{"formula": "Pt₂Zr₂S₂Te₅Se", "sg": "Cm, no. 8", "xc": "PBEsol", "ΔHf [eV atom⁻¹]": -0.69}
{"formula": "Ti4CN2", "sg": "I-4m2", "xc": "r²SCAN+D3(BJ)-ATM+SOC", "ΔHf [eV atom⁻¹]": -1.51}
{"formula": "MoTa₄Ti", "sg": "C2/m, no. 12", "case": "uniaxially strained by +0.75% along [100]", "xc": "AM05", "D(E) averaged from about 0.2 eV below to about 0.2 eV above EF [states/eV per atom]": 1.335}
{"formula": "Ba4Se2BrCl3", "sg": "Cm", "xc": "PET-OMAD-S+D3(BJ) (machine-learned potential)", "ΔHf [eV atom⁻¹]": -2.39}